compound, symmetry, case, theory, remark, result, expt.
MgSO4, I-4, -, SevenNet-0 (machine-learned potential), -, minimum optical phonon frequency ω_min at the Γ point (imaginary modes negative) 81.08 cm^-1, -
rhombohedral ScCd3AlO6, #160, at 16 GPa, MACE-MPA-0 (machine-learned potential), without LO-TO splitting, ω_max(Γ) 710 cm^-1, -
K2ThSnSe2S2, P2/m, -, B1WC, doubtful: it includes the strain energy of another functional's geometry, enthalpy of mixing ΔH_mix from the P2/m end members K2ThSnSe4 and K2ThSnS4 21.58 meV atom⁻¹, -
anti-CdI2-type Ti2O, P-3m1, +1.5% shear strain between [11-20] and [1-100], HSE12s, without LO-TO splitting, ω_max(Γ) 512 cm^-1, -
cubic HgNi, #221, "-2.25% biaxial strain in the (001) plane, other dimensions held", DFT-r2SCAN, -, average nearest-neighbor distance 2.653 Å; min. Hg–1NN distance 2.653 Å; first-shell Hg bond distance (max.) 2.653 Å, -
Ba2Lu2O5, P4/mmm, -, SCAN+rVV10, -, E_f -3.45 eV atom⁻¹, -
geikielite (magnesium titanate), -, -, PBEsol+DMFT, -, calculated band gap 4.84 eV, band gap = 3.7 eV (298 K)
tetragonal SrCuGe, #109, -, DFT-PBEsol, without LO-TO splitting, ω_max(Γ) 207 cm^-1, -